Calculated properties

compound, system, theory, remark, quadrupole coupling C_Q of ⁶⁷Zn [MHz]
amorphous InGaZnO4 of low density (5.53 g/cm³), "Zn atom (bonded to 4 O; 3.72 Å from the defect) at interstitial H (charge +1; as a hydroxyl; nearest metals In at 2.6 Å, In at 2.6 Å, Ga at 2.8 Å, Zn at 3.1 Å and In at 3.1 Å)", LAK on r2SCAN geometries, such values missed their lab check; a learned potential made the glass; includes a lasting rearrangement of the glass, -22.5